| Compound | Symmetry | Theory | Result |
|---|---|---|---|
| Rb3(N3)Br2 | C2/m, no. 12 | r2SCAN | density 2.99 g/cm³; E_compound − E_competing phases 18 meV per atom; atomisation energy per atom 3.48 eV atom⁻¹ |
| Sr2CoMoO6 | P-1, no. 2 | r²SCAN+U | density 5.71 g/cm³; E_compound − E_competing phases -26 meV per atom |